1. gas-phase dissociative ionization e⁻ + SnEt2Cl → SnEt2 + Cl⁺ + 2 e⁻: CCSD(T)//ωB97X-D3(BJ) (remark: not checked against measurements) thermochemical threshold at 0 K 15.92 eV
2. gas-phase dissociative ionization e⁻ + Se(NEtMe)2 → Se(NEtMe)⁺ + NEtMe + 2 e⁻: B2GP-PLYP-D3(BJ)//ωB97X-D3(BJ) (remark: not checked against measurements) thermochemical threshold at 0 K 9.26 eV
3. gas-phase dissociative electron attachment e⁻ + ScCl2(NMe2) → ScCl(NMe2)⁻ + Cl: ωB97M-V//ωB97X-D3(BJ) (remark: not checked against measurements) thermochemical threshold at 0 K 4.46 eV
4. gas-phase ion-pair formation e⁻ + SbCl3(OMe2) → SbCl2(OMe2)⁺ + Cl⁻ + e⁻: ωB97M-V//ωB97X-D3(BJ) (remark: not checked against measurements) thermochemical threshold at 0 K 6.51 eV
5. gas-phase dissociative electron attachment e⁻ + NbPhF4 → NbPhF3⁻ + F: PBE0-D3(BJ)//ωB97X-D3(BJ) (remark: not checked against measurements; a ground state's spin is unsure) thermochemical threshold at 0 K 3.92 eV
6. gas-phase dissociative electron attachment e⁻ + InCpMe2 → InMe2⁻ + Cp: CCSD(T)//ωB97X-D3(BJ) (remark: not checked against measurements) thermochemical threshold at 0 K 1.34 eV
7. the gas-phase dissociative electron attachment e⁻ + BCl2(NiPr2) → BCl(NiPr2)⁻ + Cl: B2GP-PLYP-D3(BJ)//ωB97X-D3(BJ) (remark: not checked against measurements) thermochemical threshold at 0 K 4.60 eV
8. gas-phase dissociative electron attachment e⁻ + NbCl4(OSiMe3) → NbCl4⁻ + OSiMe3: PBE0-D3(BJ)//ωB97X-D3(BJ) (remark: not checked against measurements) thermochemical threshold at 0 K 1.42 eV
9. the gas-phase dissociative ionization e⁻ + Te(NH2)(NEt2) → Te(NH2) + NEt2⁺ (rearranged) + 2 e⁻: CCSD(T)//ωB97X-D3(BJ) (remark: not checked against measurements) thermochemical threshold at 0 K 7.02 eV
10. gas-phase dissociative electron attachment e⁻ + YCl2(OiPr) → YCl(OiPr) + Cl⁻: CCSD(T)//ωB97X-D3(BJ) (remark: not checked against measurements) thermochemical threshold at 0 K 1.77 eV
11. gas-phase dissociative electron attachment e⁻ + PdCp(allyl) → PdCp⁻ (rearranged) + allyl: CCSD(T)//ωB97X-D3(BJ) (remark: not checked against measurements) thermochemical threshold at 0 K 1.93 eV
12. gas-phase DEA pathway from MoO2Cl2(OH2) to O plus a MoOCl2(OH2)⁻ ion consisting of weakly bound subunits: CCSD(T)//ωB97X-D3(BJ) (remark: not checked against measurements; some of this molecule's thresholds have a large triples correction) thermochemical threshold at 0 K 4.04 eV
13. gas-phase dissociative electron attachment e⁻ + Pt(OH)(acac) → Pt(OH) + acac⁻, acac: acetylacetonato: ωB97M-V//ωB97X-D3(BJ) (remark: not checked against measurements) thermochemical threshold at 0 K 0.70 eV
14. gas-phase dissociative electron attachment e⁻ + NbF4(NEtMe) → NbF3(NEtMe)⁻ + F: r²SCAN-D4//ωB97X-D3(BJ) (remark: not checked against measurements) thermochemical threshold at 0 K 4.86 eV
15. CO⁺ + Mn(CF3)(CO)3 + 2e⁻ fragmentation channel of gas-phase Mn(CF3)(CO)4 under electron impact: ωB97M-V//ωB97X-D3(BJ) (remark: not checked against measurements) thermochemical threshold at 0 K 15.53 eV
16. gas-phase dissociative ionization e⁻ + Ti(OMe)4(OMe2) → Ti(OMe)4⁺ + Me2O + 2 e⁻: B2GP-PLYP-D3(BJ)//ωB97X-D3(BJ) (remark: not checked against measurements) thermochemical threshold at 0 K 9.21 eV